First-principles data

Formula, Symmetry, Functional, Energy relative to the composition-weighted average of InBi and InP in their P42/mnm forms [meV/atom]
In4BiP3, "Imma, No. 74", GGA-PBEsol, 53.40